Computed values

Formula, Functional, Remark, Dissociation energy (T = 0 K) [eV]
the gas-phase dissociation SiOI⁻ → SiI + O⁻, ωB97M-V//ωB97X-D3(BJ), not checked against measurements, 7.57